DFT results

Calculations on an interstitial molybdenum atom in monoclinic HfO2 (most stable configuration of each charge state) with hybrid DFT (HSE06) (remark: the spin is unsure; not checked against measurements) yield a change in formation energy at a hydrostatic volume change of -1.5% (charge 0) of 301 meV, a change in formation energy at a hydrostatic volume change of +1.5% (charge 0) of -270 meV, a change in formation energy at -2% biaxial strain in the (001) plane (charge 0) of 123 meV, a change in formation energy at +2% biaxial strain in the (001) plane (charge 0) of -176 meV, a change in formation energy at -1% strain under uniaxial stress along [100] (charge 0) of 81 meV and a change in formation energy at +1% strain under uniaxial stress along [100] (charge 0) of -73 meV.
With hybrid DFT (HSE06), we obtain for a pair made of boron on the aluminum site and oxygen on the nitrogen site in wurtzite AlN (space group P63mc, no. 186) (most stable configuration of each charge state) (remark: not checked against measurements) a change in formation energy at a hydrostatic volume change of -1.5% (charge -1, Fermi level at the valence band top) of -66 meV, a change in formation energy at a hydrostatic volume change of +1.5% (charge -1, Fermi level at the valence band top) of 57 meV, a change in formation energy at -2% biaxial strain in the (001) plane (charge -1, Fermi level at the valence band top) of -5 meV, a change in formation energy at +2% biaxial strain in the (001) plane (charge -1, Fermi level at the valence band top) of -96 meV, a change in formation energy at -1% strain under uniaxial stress along [100] in the most favourable orientation (charge -1, Fermi level at the valence band top) of -81 meV and a change in formation energy at +1% strain under uniaxial stress along [100] in the most favourable orientation (charge -1, Fermi level at the valence band top) of -60 meV.